Rb2SnP2 in Ibam, carriers: holes, per-atom: 0.05 / GGA-PBEsol / Tc at a hole doping level of 0.05 per atom: 0.0 K / superconducting critical temperature Tc at a hole doping of 0.05 per atom (anisotropic theory): 0.0 K / λ at 0.05 holes/atom: 0.13 / logarithmic average phonon frequency ω_log at 0.05 holes per atom: 11.1 meV